We ran PET-OMat-S (machine-learned potential) on Ni2Si [Pnma] (+3% uniaxial strain along [100]) and found that its strain energy Es is 3.159 meV/atom and its uniaxial stress (tension positive) is 2.854 GPa.